First-principles data

Crystal	Space group	Case	Functional	Result
ordered AgAlSe0.5S1.5	C2	+3% biaxial strain in the (001) plane	GGA-PBEsol	lattice parameter a 12.33 Å; b lattice parameter 5.827 Å; length of lattice vector c 5.551 Å; calculated density 4.210 g cm⁻³; mean nearest-neighbour distance 2.355 Å; minimum first-shell distance around Ag 2.508 Å
HfZrTi2S8	Pm	-	GGA-PBE	calculated min. direct gap 0.505 eV